monoclinic zirconium dioxide, nearest-neighbor Y_Zr–Y_Zr pair, charge -1, spin 1/2, about C1 symmetry, nucleus: Y with 7 O at 2.18 to 2.34 Å, part of the defect, 2.34 Å from the atom with the most spin by r²SCAN on HSE06 geometries (remark: this charge is never the stable one; the isotropic part lacks core polarization) -> isotropic hyperfine constant a of yttrium-89 4.32 MHz, anisotropic ⁸⁹Y hyperfine parameter b (A∥ = a + 2b) 0.15 MHz
cubic yttria, Fe_Y defect, charge +1, spin 2, on the Y site with 6 O at a mean 2.28 Å, about Ci symmetry, nucleus: Y with 6 O at 2.22 to 2.39 Å, 3.43 Å from the atom with the most spin, mean of 2 alike by DD-PBE0 on HSE06 geometries (remark: hardly checked against measurements for such a metal; the isotropic part lacks core polarization) -> isotropic hyperfine constant a of yttrium-89 -1.67 MHz, anisotropic ⁸⁹Y hyperfine parameter b (A∥ = a + 2b) -0.26 MHz